{"formula": "monoclinic MoTa3O8", "sg": "Cm, monoclinic", "xc": "r²SCAN", "net magnetization [Bohr magnetons per atom]": 0.18}
{"formula": "orthorhombic MnNiP(010) slab", "sg": "Pnma, orthorhombic", "case": "6.9 Å thick layer", "xc": "PBE", "net magnetization [Bohr magnetons per atom]": 1.04}
{"formula": "rhombohedral LiFe6Ge4", "sg": "R-3m, rhombohedral", "xc": "PW91", "net magnetization [Bohr magnetons per atom]": 0.82}
{"formula": "tetragonal LaCuCoGe2", "sg": "I-4m2, tetragonal", "xc": "PBEsol", "net magnetization [Bohr magnetons per atom]": 0.19}